CdBaOS (P63mc, #186); SevenNet-l3i5 (machine-learned potential); atomic volume 24.7 Å3/atom